[PET-OMat-S (machine-learned potential)] tetragonal intermetallic Mg4CuGa (I422): volume = 19.2 Å³/atom